Computed values

Task: estimate the transition-state theory on ωB97M-V//r2SCAN+rVV10 result for the reaction [C2H3O2]* + HfCpCl3 → Cl* + [C2H3O2]Hf(C5H5)Cl2* (HfCpCl3 = trichloro(cyclopentadienyl)hafnium) at a full inhibitor layer of acetic acid (bound by AcOH + OH* → C2H3O2* + H2O; 6.7 per nm²), less one molecule per cell, on amorphous HfO2 with 6.7 OH per nm² (1.19 nm² cell, gas at 10 Pa) (remark: not checked against measurements; an unconfirmed saddle; one patch of a glass that a learned potential made; other bonds change too; the product can fall back, so it assumes a further step that takes 1 s; with estimated vibrations).
Answer: log₁₀ of the net reaction rate per surface site (s⁻¹) at 150 °C, side reactions ignored -9.8, log₁₀ of the net reaction rate per surface site (s⁻¹) at 250 °C, side reactions ignored -9.7 and log₁₀ of the net reaction rate per surface site (s⁻¹) at 350 °C, side reactions ignored -10.5

Task: estimate the rev-vdW-DF2//r2SCAN+rVV10 result for the reaction [C8H17O3P]H* + Ru(EtCp)2 → [C8H17O3P]Ru(EtCp)* + EtCpH (Ru(EtCp)2 = bis(ethylcyclopentadienyl)ruthenium) at a full inhibitor layer of octylphosphonic acid (bound by OctPO3H2 → PC8H18O3* + ½ H2; 5.4 per nm²), less one molecule per cell, on clean (111) surface of copper (supercell area of 1.48 nm²) (remark: not checked against measurements; from a constrained structure, not a true saddle; the reference layer relaxed to a lower form).
Answer: transition-state energy relative to the separated reactants 7.26 eV and ETS − EIS, with the adsorbed state as initial state (IS) 7.69 eV

Q: What does ωB97M-V//r2SCAN+rVV10 give for the reaction Ru(tmm)(CO)3 → Ru(tmm)(CO)2* + CO (Ru(tmm)(CO)3 = tricarbonyl(trimethylenemethane)ruthenium) at a full inhibitor layer of 1,3-diisopropylimidazol-2-ylidene (bound by IiPr + H* → C9H17N2*; 0.7 per nm²) on methylated a-SiO2 slab modeling SiOCH, bearing 2.8 Si-CH3 groups and 1.4 OH groups per nm² (supercell area of 1.45 nm²) (remark: not checked against measurements; one patch of a glass that a learned potential made; the slab may have a lower form)?
A: The reaction energy to the adsorbed products, relative to the separated reactants is -0.05 eV and the E(separated products) − E(separated reactants) is 0.10 eV.

Q: What does r2SCAN+rVV10 give for the reaction Mo(CO)6 → Mo(CO)5* + CO* at a full inhibitor layer of acetic acid (bound by AcOH → C2H3O2* + ½ H2; 5.6 per nm²), less one molecule per cell, on pristine (100) surface of TiN (supercell area of 1.78 nm²) (remark: not checked against measurements)?
A: The reaction energy to the adsorbed products, relative to the separated reactants is -0.49 eV.

Task: estimate the optB88-vdW//r2SCAN+rVV10 result for the reaction Ru(EtCp)(dmpd) → C14H19Ru* + H* (by C-H scission; Ru(EtCp)(dmpd) = (2,4-dimethylpentadienyl)(ethylcyclopentadienyl)ruthenium) on clean (0001) surface of cobalt (supercell area of 0.84 nm²) (remark: r2SCAN+rVV10 missed its lab check on barriers; a lower, reacted state exists; crowded by its periodic images; the saddle may be that of another motion).
Answer: ETS − EIS, with the adsorbed state as initial state (IS) 0.56 eV

Q: What does r2SCAN+rVV10 give for the reaction Rh(acac)3 → C15H20O6Rh* + H* (by C-H scission; Rh(acac)3 = tris(acetylacetonato)rhodium) at a full inhibitor layer of aniline (bound by aniline → C6H6N* + ½ H2; 1.9 per nm²) on clean (0001) surface of ruthenium (supercell area of 1.57 nm²) (remark: not checked against measurements)?
A: The transition-state energy relative to the separated reactants is -0.44 eV, the ETS − EIS, with the adsorbed state as initial state (IS) is 0.59 eV, the ΔETS, inhibited minus uninhibited surface, each at its best site is 3.00 eV and the reaction energy to the adsorbed products, relative to the separated reactants is -1.20 eV.

Q: What does HSE06-D3(BJ)//r2SCAN+rVV10 give for bis(ethylbenzene)molybdenum adsorbed on amorphous Si3N4 bearing 4.3 fluorine atoms and 4.3 NH groups per square nanometer (supercell area of 1.16 nm²) (remark: not checked against measurements; a structure isn't fully relaxed; crowded by its periodic images; one patch of a glass that a learned potential made; the slab has a lower form)?
A: The non-dissociative adsorption energy (negative if bound) is -1.10 eV.

Q: What does transition-state theory on optB88-vdW//r2SCAN+rVV10 give for the reaction C4H9S* + NH3 → BuSH + NH2* at a full inhibitor layer of butanethiol (bound by BuSH → C4H9S* + ½ H2; 6.1 per nm²) on bare W(110) (1.48 nm² cell, gas at 10 Pa) (remark: r2SCAN+rVV10 missed its lab check on layers' densities and losses)?
A: The log10(k_rev/s⁻¹) at 250 °C is 7.1, the Arrhenius activation energy of the gaseous product's desorption step, 250 °C is 1.09 eV, the log10 of the first-order rate constant for desorption of the gaseous product in s⁻¹ at 250 °C is 8.0 and the base-10 logarithm of the reactive sticking coefficient, 250 °C is -15.3.

Task: estimate the transition-state theory on r2SCAN+rVV10 result for trichloro(cyclopentadienyl)hafnium adsorbed on disordered RuO2 layer on Ru(0001), with 3.8 OH per nm² (a model of ruthenium's native oxide) (1.57 nm² cell, gas at 10 Pa) (remark: not checked against measurements; a structure isn't fully relaxed; includes a change of the surface's moments; one patch of a glass that a learned potential made).
Answer: log10 θeq of the intact molecule at 250 °C, neglecting reactions 0.0

Task: estimate the r2SCAN+rVV10 result for the reaction [C4H11O3Si]H* + MoCl5 → [C4H11O3Si]MoCl4* + HCl at a full inhibitor layer of butyltrihydroxysilane (bound by Si(nBu)(OH)3 → SiC4H11O3* + ½ H2; 5.2 per nm²) on clean (110) surface of molybdenum (supercell area of 1.54 nm²) (remark: not checked against measurements; a product has no bond to the surface, and might desorb; the reference layer relaxed to a lower form).
Answer: E(separated products) − E(separated reactants) -0.54 eV

Task: estimate the optB88-vdW//r2SCAN+rVV10 result for the reaction Ru(dmbd)(CO)3 → Ru(dmbd)(CO)2* + CO (Ru(dmbd)(CO)3 = tricarbonyl(2,3-dimethylbutadiene)ruthenium) on Si(100)-2×1 fully covered by H–Si–Si–OH dimers with the same orientation along the row (supercell area of 1.18 nm²) (remark: r2SCAN+rVV10 missed its lab check on barriers).
Answer: ETS − EIS, with the adsorbed state as initial state (IS) 1.67 eV and transition-state energy relative to the separated reactants 0.83 eV

Task: estimate the rev-vdW-DF2//r2SCAN+rVV10 result for the reaction Hacac → acac* + H* (by O-H scission, with the H going to the surface's N; Hacac = acetylacetone (enol)) on uncovered cubic TaN(100) in a distorted form (supercell area of 1.54 nm²) (remark: not checked against measurements; a structure isn't fully relaxed; its electronic state is in doubt; the ideal slab's distortion is peculiar to this cell).
Answer: reaction energy to the adsorbed products, relative to the separated reactants -2.97 eV

Q: What does optB88-vdW//r2SCAN+rVV10 give for the reaction MoO2Cl2 → MoO2Cl* + Cl* at a full inhibitor layer of aniline (bound by aniline → C6H6N* + H*; 3.6 per nm²) on unpassivated (111)-oriented CoSi2 with a terminal Si-Co-Si trilayer (supercell area of 1.10 nm²) (remark: not checked against measurements; the inhibitors move aside, over an unknown barrier)?
A: The reaction energy to the adsorbed products, relative to the separated reactants is -1.59 eV.

Q: What does transition-state theory on optB88-vdW//r2SCAN+rVV10 give for the reaction Ru(dmbd)(CO)2* + H2 → RuH(dmbd)(CO)2* + H* (with that H on an atom that held the fragment) on amorphous MoO3 with 4.1 OH per nm² (a model of molybdenum's native oxide), carrying the product of Ru(dmbd)(CO)3 → Ru(dmbd)(CO)2* + CO (in-plane cell area 1.46 nm², pressure of the gas 10 Pa) (remark: not checked against measurements; a structure isn't fully relaxed; from a constrained structure, not a true saddle; its electronic state is in doubt; one patch of a glass that a learned potential made; the adsorbed and transition states count from slightly different forms of the surface; the precursor's own reaction is doubtful; the product can fall back, so it assumes a further step that takes 1 s; the reference surface relaxed to a lower form; with estimated vibrations)?
A: The log₁₀ of the net reaction rate per surface site (s⁻¹) at 150 °C, side reactions ignored is -6.6, the log₁₀ of the net reaction rate per surface site (s⁻¹) at 250 °C, side reactions ignored is -6.1, the log₁₀ of the net reaction rate per surface site (s⁻¹) at 350 °C, side reactions ignored is -6.9 and the log₁₀ of the net reaction rate per surface site (s⁻¹) at 450 °C, side reactions ignored is -7.4.

Q: What does rev-vdW-DF2//r2SCAN+rVV10 give for the reaction O-H* + MoO2(acac)2 → O-MoO(OH)(acac)2* (MoO2(acac)2 = bis(acetylacetonato)dioxomolybdenum) on Cu native-oxide surrogate, Cu2O(100) with 5.6 bridging OH per square nanometer (supercell area of 1.43 nm²) (remark: r2SCAN+rVV10 missed its lab check on barriers; a higher saddle may lie on the way; an unconfirmed saddle)?
A: The transition-state energy relative to the separated reactants is 0.05 eV.

Q: What does optB88-vdW//r2SCAN+rVV10 give for the reaction Ru(tmm)(CO)3 → C7H5O3Ru* + H* (by C-H scission; Ru(tmm)(CO)3 = tricarbonyl(trimethylenemethane)ruthenium) at a full inhibitor layer of butylphosphonic acid (bound by BuPO3H2 → PC4H10O3* + ½ H2; 4.8 per nm²), less one molecule per cell, on bare Pt(111) (1.67 nm² cell) (remark: not checked against measurements; an unconfirmed saddle; the reference layer relaxed to a lower form)?
A: The transition-state energy relative to the separated reactants is 1.12 eV, the ETS − EIS, with the adsorbed state as initial state (IS) is 2.03 eV and the ΔETS, inhibited minus uninhibited surface, each at its best site is 3.33 eV.